DFT results

hexagonal Ba₃Ag₂Au₃ (P6̄2m, No. 189) was studied in r2SCAN+rVV10, where its density equals 8.28 g/cm³, its energy above competing phases equals 38 meV/atom, its cohesive energy equals 3.61 eV/atom and its states at Fermi level equals 0.39 per eV per atom.

Within r²SCAN, Bi2MgMnO6 (P21/c) is found to have a density of 8.47 g/cm³, an energy above competing phases of 16 meV/atom and a cohesive energy of 4.51 eV/atom.

monoclinic CsAgTe₃ (C2/c, No. 15) was studied in r2SCAN+rVV10, where its density equals 5.53 g/cm³, its energy above competing phases equals 40 meV/atom and its cohesive energy equals 2.76 eV/atom.

Within r²SCAN, RhSbSe (P213) is found to have a density of 8.36 g/cm³, an energy above competing phases of -126 meV/atom and a cohesive energy of 4.14 eV/atom. As measured, it has a density of 8.56 g/cm³ (pyrite type, 298 K, ordered, X-ray density).